PBEsol gives Nb2SiC (space group P4/mmm) a density of states within about 0.2 eV of the Fermi level of 0.526 states/eV per atom and a mean Fermi velocity of 5.659 10⁵ m/s. rSCAN gives Pb2Si3C4Ge (space group P3m1) a density of states within about 0.2 eV of the Fermi level of 0.147 states/eV per atom. PBEsol gives HfZr2MoC2N2 (space group Cm) a density of states within about 0.2 eV of the Fermi level of 0.509 states/eV per atom. PBEsol+SOC predicts that Pb4GeSn3 (space group P2) (+2% uniaxial strain along [001], other dimensions held) has a density of states within about 0.2 eV of the Fermi level of 0.150 states/eV per atom. LDA predicts that rock-salt TiC (space group Fm-3m) (P = 9 GPa) has a density of states within about 0.2 eV of the Fermi level of 0.151 states/eV per atom and a mean Fermi velocity of 5.582 10⁵ m/s. As measured, Ti (P63/mmc) has a shear modulus of 43.8 GPa (293 K). As measured, Ti (hcp, P63/mmc) has a Young's modulus of 117 GPa. PBEsol gives Ti (space group Fm-3m) a density of states within about 0.2 eV of the Fermi level of 1.647 states/eV per atom, a mean Fermi velocity of 3.569 10⁵ m/s, a shear modulus (Hill average) of 37.33 GPa, a Young's modulus (Hill average) of 101.0 GPa, an elastic constant C11 of 138.9 GPa and an elastic constant C12 of 101.4 GPa. PBE gives the cobalt nickel tin sulfide Co2NiSn2S2 (space group C2/m) (ε_biax = -2.25% in the (001) plane, all other strains zero) a density of states within about 0.2 eV of the Fermi level of 0.680 states/eV per atom, a spin polarisation near the Fermi level of 2.87 %, a largest spin moment on one atom of 0.405 μB, an energy relative to the unstrained cell of 11.40 meV/atom and a mean in-plane stress, positive in tension of -4.988 GPa. LDA predicts that Zr2CO (space group P4/mmm) has a density of states within about 0.2 eV of the Fermi level of 0.360 states/eV per atom and a mean Fermi velocity of 7.482 10⁵ m/s.